Computed values

mBEEF predicts that Ti4InSiN2 [P-6m2] has an energy of formation of -1.2 eV/atom.
PBEsol+D3(BJ) gives Cu2CdSnS2TeSe [P1] (remark: doubtful: it includes the strain energy of another functional's geometry) an energy of formation of -0.3 eV/atom.
PBEsol gives CdIn2O4 [P-42m] an energy of formation of -1.2 eV/atom.
PET-OMAD-S (machine-learned potential) predicts that Pb2Ge3C [Cm] has an energy of formation of 0.6 eV/atom.
r²SCAN+rVV10 gives VWS2Te2 [P-6m2] an energy of formation of -0.5 eV/atom.
PBEsol+D3(BJ) predicts that MgSe2 [C2/m] (remark: doubtful: it includes the strain energy of another functional's geometry) has an energy of formation of -0.7 eV/atom.
PBEsol predicts that ZnTl2SiSe4 [I-42m] has an energy of formation of -0.5 eV/atom.
HSE06 predicts that TaNb2W2Ti [Cmmm] has an energy of formation of 0.0 eV/atom.
WC gives MgZr2Ti [P4/mmm] an energy of formation of 0.0 eV/atom.
MACE-MPA-0 (machine-learned potential) predicts that Fe6AlGe [P4/mmm] has an energy of formation of -0.1 eV/atom.
MS-PBEl predicts that Ti6N [P-31m] has an energy of formation of -0.5 eV/atom.
MACE-MPA-0 (machine-learned potential) predicts that Zn2Sn2As3Sb [C2] has an energy of formation of -0.2 eV/atom.
HSE06+D3(BJ) gives Y4O4IBr3 [Cm] an energy of formation of -3.2 eV/atom.
PBEsol predicts that Cd3ZnS3Te [R3m] has an energy of formation of -0.6 eV/atom.
SOGGA gives Ag2HgGeS2Te2 [Fmm2] an energy of formation of -0.1 eV/atom.
SCAN gives Ti2MoRu [P4/mmm] an energy of formation of -0.5 eV/atom.